| Crystal | Space group | Theory | Colour CIELAB (L*) | Colour CIELAB (a*) | Colour CIELAB (b*) | Colour CIELAB (C*) |
|---|---|---|---|---|---|---|
| Co1 La1 Ni1 Si2 | I-4m2 | r2SCAN | 69 | 4 | 0.00 | 4 |
| Al1 Co1 Ir1 V1 | F-43m | r2SCAN | 79 | -3 | -8 | 9 |
| Mg1 S8 Sc6 | Fm-3m | r2SCAN | 33 | 46 | -13 | 48 |
| Co4 Mg1 Sc1 | F-43m | r2SCAN | 82 | 5 | 3 | 6 |